Calculated properties

Q: What does LAK on r2SCAN geometries give for the 28 Ga atoms in amorphous In-Ga-Zn-O (In:Ga:Zn = 2:2:1) (pristine, quenched model 5) (remark: such values missed their lab check; a learned potential made the glass)?
A: The mean size of the quadrupole coupling C_Q of ⁷¹Ga (over all) is 15.8 MHz, the mean size of the quadrupole coupling C_Q of ⁷¹Ga (over the 14 bonded to 4 O) is 16.9 MHz and the mean size of the quadrupole coupling C_Q of ⁷¹Ga (over the 12 bonded to 5 O) is 13.5 MHz.

Task: estimate the r2SCAN with semicore states result for the 24 Ga atoms in a-InGaZnO4 (low density, 5.24 g/cc) (pristine, quenched model 7) (remark: such values missed their lab check; a learned potential made the glass).
Answer: mean size of the quadrupole coupling C_Q of ⁷¹Ga (over all) 19.1 MHz and mean size of the quadrupole coupling C_Q of ⁷¹Ga (over the 22 bonded to 4 O) 19.2 MHz

Task: estimate the DFT (r2SCAN) result for the 18 Ga atoms in amorphous In-Ga-Zn-O (In:Ga:Zn = 1:1:2) (pristine, quenched model 6) (remark: such values missed their lab check; a learned potential made the glass).
Answer: mean size of the quadrupole coupling C_Q of ⁷¹Ga (over all) 16.1 MHz and mean size of the quadrupole coupling C_Q of ⁷¹Ga (over the 16 bonded to 4 O) 16.7 MHz

Task: estimate the DFT (r2SCAN) result for the 6 Ga atoms in amorphous In-Ga-Zn-O (In:Ga:Zn = 10:1:1) (pristine, quenched model 4) (remark: such values missed their lab check; a learned potential made the glass).
Answer: mean size of the quadrupole coupling C_Q of ⁷¹Ga (over all) 12.7 MHz and mean size of the quadrupole coupling C_Q of ⁷¹Ga (over the 5 bonded to 4 O) 13.0 MHz

Task: estimate the LAK on r2SCAN geometries result for the 14 Ga atoms in amorphous In-Ga-Zn oxide (In:Ga:Zn = 2:1:2) (defect-free, quenched sample 1) (remark: such values missed their lab check; a learned potential made the glass).
Answer: mean size of the quadrupole coupling C_Q of ⁷¹Ga (over all) 15.6 MHz, mean size of the quadrupole coupling C_Q of ⁷¹Ga (over the 9 bonded to 4 O) 14.9 MHz and mean size of the quadrupole coupling C_Q of ⁷¹Ga (over the 5 bonded to 5 O) 16.9 MHz

Q: What does DFT (r2SCAN) give for the 18 Ga atoms in amorphous oxide of In and Ga in the atomic ratio 3:1 (pristine, quenched model 2) (remark: such values missed their lab check; a learned potential made the glass)?
A: The mean size of the quadrupole coupling C_Q of ⁷¹Ga (over all) is 15.4 MHz, the mean size of the quadrupole coupling C_Q of ⁷¹Ga (over the 12 bonded to 4 O) is 16.4 MHz and the mean size of the quadrupole coupling C_Q of ⁷¹Ga (over the 6 bonded to 5 O) is 13.5 MHz.